{"compound": "cubic CdS (110) deposited on tetragonal AlInP2 (100) [zincblende (110)]", "method": "r2SCAN+rVV10", "interface separation energy [J/m²]": 1.77, "minimum interfacial distance [angstrom]": 2.31, "interface dipole [eV]": -0.208}
{"compound": "tetragonal MgF2 (110) deposited on cubic CdTe (110)", "method": "r2SCAN+rVV10", "interface separation energy [J/m²]": 0.545, "minimum interfacial distance [angstrom]": 2.39, "interface dipole [eV]": 0.400}
{"compound": "cubic MgO (100) deposited on hexagonal LiNbO2 (0001)", "method": "r2SCAN+rVV10", "interface separation energy [J/m²]": 0.847, "minimum interfacial distance [angstrom]": 1.83, "interface dipole [eV]": 0.570}
{"compound": "cubic LaRu2 (100) deposited on orthorhombic As2O5 (100)", "method": "r2SCAN+rVV10", "remark": "this method failed a lab check: work of separation", "interface separation energy [J/m²]": 4.95}
{"compound": "cubic KBr (100) deposited on cubic NaBr (100)", "method": "r2SCAN+rVV10", "interface separation energy [J/m²]": 0.176, "minimum interfacial distance [angstrom]": 3.02, "interface dipole [eV]": -0.414}
{"compound": "cubic KI (100) deposited on triclinic HfZrO4 (001) [baddeleyite (001)]", "method": "r2SCAN+rVV10", "interface separation energy [J/m²]": 0.563, "minimum interfacial distance [angstrom]": 2.66, "interface dipole [eV]": -1.29}
{"compound": "Fm-3m NaI(110) on Im-3 IrP3(110)", "method": "r2SCAN+rVV10", "interface separation energy [J/m²]": 0.779, "minimum interfacial distance [angstrom]": 2.64, "interface dipole [eV]": -0.714}
{"compound": "I41/amd TiO2(101) on P2/c GdTaO4(010)", "method": "r2SCAN+rVV10", "interface separation energy [J/m²]": 1.18, "minimum interfacial distance [angstrom]": 1.89, "interface dipole [eV]": 0.0606}
{"compound": "Im-3m Ta(110) on Cmcm Pd3S(001)", "method": "r2SCAN+rVV10", "interface separation energy [J/m²]": 4.21, "minimum interfacial distance [angstrom]": 2.56, "contact potential difference V_CPD [eV]": 0.670}
{"compound": "tetragonal MoO2 (100) deposited on cubic CaS (100)", "method": "r2SCAN+rVV10", "remark": "this method failed a lab check: work of separation", "interface separation energy [J/m²]": 0.606}
{"compound": "cubic TiN (100) deposited on hexagonal Co (0001)", "method": "r2SCAN+rVV10", "interface separation energy [J/m²]": 2.43, "minimum interfacial distance [angstrom]": 2.04, "contact potential difference V_CPD [eV]": -2.23}
{"compound": "Fm-3m BaTe(100) on Pnma GeSe(001)", "method": "r2SCAN+rVV10", "interface separation energy [J/m²]": 0.300, "minimum interfacial distance [angstrom]": 2.90, "interface dipole [eV]": -0.499}
{"compound": "hexagonal Ru (10-11) deposited on orthorhombic NiSi (111), coincidence cell 2", "method": "r2SCAN+rVV10", "interface separation energy [J/m²]": 4.95, "minimum interfacial distance [angstrom]": 2.31, "contact potential difference V_CPD [eV]": 0.251}
{"compound": "monoclinic Pt6Si5 (001) deposited on TiO2 (100) [P4_2/mnm]", "method": "r2SCAN+rVV10", "remark": "this method failed a lab check: work of separation", "interface separation energy [J/m²]": 1.00}
{"compound": "Fm-3m NbN(100) on Fm-3m NaI(100)", "method": "r2SCAN+rVV10", "remark": "this method failed a lab check: work of separation", "interface separation energy [J/m²]": 0.488}
{"compound": "hexagonal NbN (10-11) deposited on hexagonal MgTe (10-10)", "method": "r2SCAN+rVV10", "remark": "this method failed a lab check: work of separation", "interface separation energy [J/m²]": 1.59}